DFT results

Within r²SCAN+rVV10, a freestanding (101)-oriented tetragonal ZrO₂ (P42/nmc) thin film with a thickness of 6 cation layers (indexed on a 3.6 × 3.6 × 5.2 Å cell, with 2 H2O taken up on each face, doped with 2 Y for Zr and 1 O vacancy per 45 Å² cell, dopants in the middle layers) (remark: not checked against measurements) is found to have an avg. effective CN of Y of 7.5, an average bond length around yttrium of 2.334 angstrom, an average net Bader charge per Y atom of 2.26 e, a min. Y–Y pair distance of 3.59 angstrom, a min. V_O–Y spacing of 4.04 angstrom and a change in bond vectors far from the dopant atoms (mean) of 0.06 angstrom.
Within r²SCAN+rVV10, a freestanding Hf₀.₅Zr₀.₅O₂ membrane with (100) faces and 6 cation layers, derived from the polar oIII polymorph (Pca2_1) (polar axis c, Hf and Zr in alternate planes, 1×2 cell, bare, doped with 1 Y for Hf and 1 interstitial H per 51 Å² cell, dopants in the second cation layer at the face with the lower vacuum level before doping) (remark: not checked against measurements; includes a move of the H to the surface) is found to have an avg. effective CN of Y of 7.0, an average bond length around yttrium of 2.274 angstrom, an average net Bader charge per Y atom of 2.24 e, a minimum Y–H distance of 6.17 angstrom and a change in bond vectors far from the dopant atoms (mean) of 0.01 angstrom.